Simulation summary

crystal & functional & Zn-Cl internuclear distance to the outgoing ligand in the undissociated reactant [angstrom] & total bond order to the leaving ligand (Wiberg-Mayer analysis) & relaxed force constant of the bond that breaks [N/m] & Bader charge of the leaving ligand in the reactant [e] & electronic dissociation energy to unrelaxed fragments [kJ/mol] \\
\hline
gas-phase reaction ZnCl2 → ZnCl + Cl & PBE0-D3(BJ) & 2.066 & 0.51 & 273 & -0.55 & 431 \\